Simulation summary

| formula | case | theory | mean bond length of Hf (inside a domain) [Å] | mean bond length of Hf (at the wall) [Å] | mean bond length of Hf (at the moving wall's transition state) [Å] |
|---|---|---|---|---|---|
| (010) 180° DW in polar Pca21-phase HfO2 | with the tetragonal pattern kept and the polar layers in register, at -3% biaxial strain across the polar axis | r2SCAN+rVV10 | 2.117 | 2.134 | 2.154 |